Ga$_4$NP$_2$As (space group Cm), (010) face, slab thickness = 7.4 Å by r²SCAN => E$_{vac}$ − E$_{VBM}$ 5.63 eV
Cs$_3$F$_2$Cl (space group P-3m1), (10-10) face, slab thickness = 7.6 Å by HSE => E$_{vac}$ − E$_{VBM}$ 6.68 eV